First-principles data

- TbNiAl [P-62m]: DFT-r2SCAN formation energy per atom -0.61 eV per atom
- CrAl3 [I4/mmm], interstitial N: DFT-r2SCAN interstitial nitrogen binding energy -0.20 eV, volume change on inserting one N atom 6.1 Å3, net cell magnetic moment change ΔM for one added N atom 0.69 μ_B
- Al1 O6 Y3 [Cmc2₁]: G0W0 from r2SCAN (with r2SCAN's spin-orbit coupling added) computed smallest direct gap from G0W0 with spin-orbit coupling 6.88 eV, computed difference between the direct and fundamental band gaps (G0W0+SOC) 0.14 eV
- Bi2 Ge3 O9 [P6₃/m], Se on the Ge site: the study of a defect in HSE06 (with r2SCAN's lattice and size correction) HSE06 donor ionization energy 3.21 eV, ionisation energy of the defect's deepest level with respect to the nearer band edge (HSE06) 1.42 eV